Computed values

Compound; System; Theory; Remark; Lower principal strain of the electrode to fit the film (positive if tensile) [%]; Higher principal strain of the electrode to fit the film (positive if tensile) [%]
a shorted capacitor of wurtzite Al0.75Y0.25N (0001) between Zr-ended ZrN(111) electrodes; 8 cation planes thick, ordered alloy with zigzag chains of the rarer cation, rock-salt ZrN strained to fit the film, abrupt single-domain model; r2SCAN+rVV10; not checked against measurements; -0.6; 3.3
short-circuited metal-ferroelectric-metal capacitor with (001)-oriented Pca21 Hf₀.₅Zr₀.₅O₂ and TaC(110) electrodes; 8 cation layers, ordered alloy, rock-salt TaC strained to match the film, abrupt interfaces, single domain, polarization referenced to cubic fluorite; r2SCAN+rVV10; not checked against measurements; -3.8; -2.1